Task: estimate the r2SCAN result for diffusion of the pair of substitutional Cl and a vacancy on Cu sites along the (101)[010] symmetric tilt grain boundary in θ-CuAl2 (remark: not checked against measurements; the defect's lowest form includes an antisite, and might come apart; a lower structure of the clean boundary exists).
Answer: segregation energy from the same defect in bulk CuAl2 (negative if bound) -1.46 eV